Formula; Symmetry; Case; Method; Remark; Result
bixbyite In2O3; Ia-3; Mg on In's site next to Sn on In's site, charge +1, spin 1/2, on the In site with 6 O at a mean 2.18 Å and the In site with 6 O at a mean 2.19 Å, about C1 symmetry, nucleus: Mg with 6 O at 2.09 to 2.24 Å, part of the defect, 2.09 Å from the atom with the most spin; HSE06; the isotropic part lacks core polarization; "principal ²⁵Mg hyperfine value (smallest in size) 3.46 MHz; principal ²⁵Mg hyperfine value (middle in size) 4.16 MHz; principal ²⁵Mg hyperfine value (largest in size) 4.24 MHz"
baddeleyite (zirconia); -; Taᵢ migration, path: the lowest for long-range travel along one line, charge +2; PBEsol; not checked against measurements; migration barrier 2.54 eV
RuTi; Pm-3m; Os on Ru's site; r2SCAN; not checked against measurements; solution energy (against bulk Os and bulk Ru) 0.06 eV
reaction Ir(C2H4)2(Cp)* → Ir(C2H4)2* + (Cp)* on Ir(111) precovered with 5.6 CO per nm²; -; 1.61 nm² cell; r2SCAN+rVV10//rev-vdW-DF2; "the same calculation in rev-vdW-DF2 missed its lab check on clean surfaces' barriers; any barrier to entering the layer is left out; DFT didn't follow the whole path"; energy of the transition state relative to the gas-phase reactant -0.66 eV
gaseous tert-butanol (tBuOH); -; C atom (bonded to O and 3 C), isolated molecule; CCSD(T) with a fixed core hole on r2SCAN+rVV10 geometries; -; core-level C 1s binding-energy shift (relative to C bonded to 4 H in gaseous CH4) 1.27 eV
a free-standing (101) film of 6 cation layers cut from anatase (I41/amd) TiO2; -; 2×1 cell, bare, doped with 2 Gd for Ti and 1 O vacancy per 39 Å² cell, dopants in the outermost cation layer; PBEsol on r2SCAN+rVV10 geometries; the same calculation in r2SCAN+rVV10 missed its lab check; segregation energy from the film's middle (negative if favorable) -0.261 eV per Gd
hexagonal 2H-MoTe₂ (P63/mmc) with Te sites 1% occupied by I (2.6×10²⁰ dopants/cm³); -; bulk layered crystal, periodic array of neutral dopants, at the undoped r2SCAN+rVV10 lattice, no spin-orbit coupling; LAK on r2SCAN+rVV10 geometries; the same calculation in HSE06 missed its lab check; "optical effective mass along c (undoped host with as many electrons in rigid bands) 0.565 m_e; optical effective mass perpendicular to c (undoped host with as many electrons in rigid bands) 0.574 m_e"
(101̄0) surface of GaN, capped with one F per top-layer Ga and one H per top-layer N, after removal of 3.0 N per nm² with 3 F put in place of each; -; reaction N(surface) + 3 HF(g) → 3 F(surface) + NH3(g), 0.99 nm² cell; HSE06//r2SCAN+rVV10; "not checked against measurements; a rebuilt layer, which a real surface needn't reach"; "mean reaction energy (from zero up to this coverage) -1.09 eV; mean reaction energy (from 2.0 per nm² up to this coverage) -1.30 eV"
crystalline GaAs (F-43m) containing 6.25 Hf_Ga impurities per hundred Ga sites (1.4×10²¹ cm⁻³); -; periodic array of neutral dopants, at the undoped r2SCAN lattice, no spin-orbit coupling; r2SCAN; not checked against measurements; dopant scattering potential for electrons (rms matrix element times cell volume, between states 1.11 Å⁻¹ apart and 0.41 eV from the band edge) 70 eV Å³
low-density a-InGaZnO₄ model with ρ = 5.53 g·cm⁻³; -; "O atom (of a hydroxyl; neighbours In at 2.15 Å (which has 6 O), In at 2.19 Å (6 O), In at 2.48 Å (6 O); H at 0.964 Å; 0.96 Å from the defect) at interstitial H (charge +1; as a hydroxyl; nearest metals In at 2.6 Å, Zn at 2.7 Å, In at 2.8 Å, Ga at 3.0 Å and In at 3.1 Å)"; LAK with a full core hole on r2SCAN geometries; "such values missed their lab check; a learned potential made the glass"; "shift of the onset of the O K-edge absorption (relative to the same atom without the defect) 1.48 eV; shift of the centroid of the O K-edge absorption (relative to the same atom without the defect) 1.17 eV"
aluminum-substituted rock-salt MgO with 2 Mg vacancies, 4 Al for Mg per 16 formula units; -; lowest arrangement found, stress-free, space group C2/m; PBEsol; not checked against measurements; "lowest zone-center optical phonon (30-atom cell, no LO-TO splitting) 137 cm-1; highest zone-center optical phonon (30-atom cell, no LO-TO splitting) 712 cm-1"
CoCl₂(101̄4) with a single extra CoCl₂ formula unit; -; ligand transfer Cl* + H(Me2amd) → Me2amd* + HCl (Me2amd = N,N'-dimethylacetamidinate), which hands Me2amd to the added Co atom (originally bonded to 4 Cl), 1.49 nm² cell; r2SCAN+rVV10; not checked against measurements; "adsorption energy before reaction (negative if bound) -2.30 eV; reaction energy (from the separated reactants to the separated products) -0.50 eV; reaction energy (from the separated reactants to the adsorbed products, before desorption) -1.08 eV; desorption energy of the gaseous product 0.58 eV"